First-principles data

S2Sc2Se [Immm, #71] was studied in DFT-LDA, where its calculated bandgap equals 0.9 eV.
Within GGA-PBEsol, Pt3Mg [Cmmm] is found to have a minimum optical phonon frequency ω_min at the Γ point (imaginary modes negative) of 80.14 cm-1, an electron-phonon coupling parameter of 0.262 and a mean free path le of conduction electrons at 300 K of 11.61 nm.
Within r²SCAN, chalcopyrite zinc tin arsenide (+0.5% biaxial strain in the (001) plane) is found to have a minimum optical phonon frequency ω_min at the Γ point (imaginary modes negative) of 66.30 cm-1.
Within PET-OMAD-S (machine-learned potential), ordered MgS0.5Te0.5 [P3m1, #156] is found to have a mean atomic volume of 27 A^3/atom.
Within DFT-LDA, Al2GaN3 [I-4m2, #119] (at 1.5 GPa) is found to have a mean atomic volume of 11 A^3/atom.
Within GGA-PBEsol, Si5Sn [I-4m2, #119] is found to have a θD from the mean sound velocity of 467.5 K.
Within PET-OMAD-S (machine-learned potential), Al5As3PSb [Imm2, #44] is found to have a θD from the mean sound velocity of 357.1 K.
Within evGW0@r²SCAN, AsCaMg2P [P3m1, #156] is found to have a calculated direct gap Eg,dir of 3.247 eV.
Within HSE, Nb6WZn [I4/mmm] is found to have a mean atomic volume of 17 A^3/atom.
Within SevenNet-l3i5 (machine-learned potential), MgPd2Zr [P4/mmm, #123] (remark: without LO-TO splitting) is found to have a maximum zone-center phonon frequency (no LO-TO splitting) of 241 cm-1.
AsTi2 [P4/nmm, #129] was studied in GGA-PBEsol, where its ΔEf equals -0.9 eV/atom.
Within r²SCAN+rVV10, MgHgBeS3 [Imm2] (-3% biaxial strain in the (001) plane) is found to have a strain energy of 9.573 meV per atom and a mean in-plane normal stress in the tension-positive convention of -2.563 GPa.